Simulation summary

When WReS<sub>4</sub> in P-6m2 (pressure: 1.5 GPa) is calculated with optB88-vdW, the magnetic moment is 0.04 μB per atom. When MnCoPt<sub>3</sub>Ni<sub>3</sub> in P-4m2 (-0.75% biaxial strain parallel to (001)) is calculated with PBEsol, the magnetic moment is 0.03 μB per atom. When NaLi<sub>4</sub>VO<sub>4</sub> in Pmmn is calculated with r2SCAN, the magnetic moment is 0.20 μB per atom. We ran PBE on a freestanding sheet of Ni<sub>2</sub>PClBr<sub>2</sub> (uniaxial strain ε<sub>yy</sub> = +3%, y in-plane and ⊥ shortest lattice vector) and found that its magnetic moment is 0.19 μB per atom. We ran optB88-vdW on Co<sub>3</sub>Au<sub>3</sub>Sn<sub>2</sub> in R3m (pressure: 4 GPa) and found that its magnetic moment is 0.44 μB per atom. When Co<sub>5</sub>Pt<sub>2</sub>Cu in P3m1 (+1% biaxial strain parallel to (0001)) is calculated with PBEsol, the magnetic moment is 1.11 μB per atom. When Na<sub>2</sub>MnV<sub>3</sub>O<sub>8</sub> in R3c is calculated with PBE+U, the magnetic moment is 0.57 μB per atom. When TiVO4 in Cmmm (+1.5% biaxial strain in the (100) plane) is calculated with PBEsol+U, the magnetic moment is 0.17 μB per atom. When Ta<sub>2</sub>CrC<sub>3</sub> in Immm is calculated with revPBE, the magnetic moment is 0.35 μB per atom. When MoMnN in F222 is calculated with PBE, the magnetic moment is 0.68 μB per atom. We ran SCAN on CoNiCu in P3m1 and found that its magnetic moment is 0.82 μB per atom. We ran PW91+U on KEuHfWO<sub>6</sub> in F-43m (pressure: 6 GPa) and found that its magnetic moment is 0.70 μB per atom.